compound; system; theory; remark; result
a-SiO₂ with a surface OH coverage of 4.1 per nm²; tetrakis(dimethylamido)molybdenum adsorbed, 1.45 nm² cell, gas at 10 Pa; transition-state theory on HSE06-D3(BJ)//r2SCAN+rVV10; "not checked against measurements; one patch of a glass that a learned potential made; the slab has a lower form"; log10 of the equilibrium fractional coverage by the intact molecule, ignoring reactions (250 °C) -2.6
melt-quenched amorphous InGaZnO₄ (quench rate 3 K/ps); "O atom (bonded to 2 In and 1 Zn; 3.19 Å from the defect) at interstitial H (charge -1; as H on metal; nearest metals Zn at 1.6 Å, In at 1.8 Å, In at 3.4 Å, In at 3.4 Å and Zn at 3.4 Å)"; r2SCAN; "not checked against measurements; a learned potential made the glass; usually not the lowest form at this charge; includes a lasting rearrangement of the glass; without the cell's charged background, about 0.2 eV higher per unit of positive charge; with the core hole its sign may differ"; "initial-state O 1s binding-energy shift (relative to its element's mean in the defect-free film) -0.58 eV; initial-state O 1s binding-energy shift (relative to the same atom without the defect) 0.22 eV"